First-principles data

When Na$_2$ScAsSe$_2$S$_2$ (No. 10) (using the Na$_2$ScSbSe$_2$S$_2$ cell parameters) is calculated with DFT-LDA, the electron band mass is 0.24 m_0. We ran DFT (PBEsol) on Bi$_3$SbV$_4$O$_{16}$ (No. 3) (+1.6% (100) biaxial strain) and found that its electron band mass is 1.42 m_0. When YInAl$_2$N$_4$ (No. 12) is calculated with SCAN+rVV10 (remark: doubtful), the electron band mass is 0.51 m_0. When KMgIrCl$_6$ (No. 149) is calculated with DFT (PBEsol) (remark: doubtful), the electron band mass is 3.92 m_0. We ran WC on cubic CaSiO3 perovskite (Pm-3m) and found that its electron band mass is 0.49 m_0. We ran optB88-vdW on SnC (No. 186) (under uniaxial strain of +0.8% in the [11$\bar{2}$0] direction) and found that its electron band mass is 0.10 m_0. We ran GLLB-SC on Ba$_2$ZnO$_3$ (No. 71) (+2% strain along the [100] axis, no transverse cell relaxation) and found that its electron band mass is 0.49 m_0. We ran SOGGA11 on MgHg$_2$S$_2$Se (No. 36) and found that its electron band mass is 0.18 m_0. We ran DFT (PBEsol) on AgBi$_2$S$_3$Cl (No. 11) (+2% (001) biaxial strain) and found that its electron band mass is 0.30 m_0. We ran vdW-DF3-opt2 on Ge3Bi2Te6 (R-3m) and found that its electron band mass is 0.10 m_0. We ran r2SCAN meta-GGA on PbSr$_4$O$_5$ (No. 12) (remark: doubtful) and found that its electron band mass is 1.59 m_0. We ran HSE06 hybrid DFT on Sr$_2$ZrSnO$_6$ (No. 25) and found that its electron band mass is 0.36 m_0.